Computed values

melt-quenched amorphous InGaZnO4 (quench rate 270 K/ps), In atom (neighbours O at 2.09, 2.16, 2.21, 2.24 and 2.25 Å; H at 1.97 Å; nearest metal In at 3.19 Å; 1.97 Å from the defect) at an O vacancy holding one H (charge 0; as H on metal; the missing O was bonded to 2 In and 1 Ga; nearest metals In at 2.0 Å, Zn at 2.2 Å, Zn at 2.6 Å, Zn at 2.7 Å and Ga at 2.9 Å) by LAK on r2SCAN geometries (remark: a learned potential made the glass; it may ionize in a larger cell) → s-like net spin within the atom's PAW radius 0.001 electrons, p-orbital spin population in the atom's PAW sphere 0.003 electrons, spin-up minus spin-down d occupation in the atom's PAW sphere 0.002 electrons